First-principles data

With LDA, we obtain for Ga₄N₃P (I-42m) (remark: doubtful: it includes the strain energy of another functional's geometry) an E_form of -0.64 eV per atom.

Calculations on In₃AlN₃As (Cm) with PET-OMat-S (machine-learned potential) yield an E_form of -0.17 eV per atom.

Calculations on Zr₄AlGa (I422) with LDA (remark: doubtful: it includes the strain energy of another functional's geometry) yield an E_form of -0.40 eV per atom.

With TM, we obtain for Au₄Ag (I4/mmm) an E_form of -0.02 eV per atom.